amorphous indium-zinc oxide (1:2 In:Zn), Zn atom (bonded to 4 O; 2.13 Å from the defect) at an O vacancy (charge +2; the missing O was bonded to 5 Zn; nearest metals Zn at 2.0 Å, Zn at 2.1 Å, Zn at 2.1 Å, Zn at 2.5 Å and Zn at 2.5 Å) / r2SCAN (remark: not checked against measurements; a learned potential made the glass; includes a lasting rearrangement of the glass; without the cell's charged background, about 0.2 eV higher per unit of positive charge; with the core hole its sign may differ) / Zn 1s XPS binding energy shift (initial-state approximation) referenced to the mean of all Zn sites in the defect-free film 0.16 eV / initial-state Zn 1s core-level binding energy shift relative to the same atom in the defect-free structure -0.18 eV
hydroxylated α-Al2O3(0001) with 5.1 terminal and 5.1 bridging OH per nm², etch step *Al + *OH + HCl(g) + H2O(g) → *Al-Cl + H2O(g) + H2O(g) (HCl turning OH into H2O, with H2O as the proton's relay), 1.37 nm² cell / r2SCAN+rVV10 / vibrational zero-point term in the energy of co-adsorption of both unreacted molecules 0.18 eV / ZPE(separated products) − ZPE(separated reactants) 0.06 eV